Simulation summary

Compound & Space group & Method & Remark & Result \\
\hline
Co2Pt2Ni3 & I4/mmm & EAM (force field) & - & bulk modulus 180 GPa \\
Zn2Al7 & P-31m & rev-vdW-DF2 & doubtful & density of states within about 0.4 eV of the Fermi level 0.334 states/eV per atom \\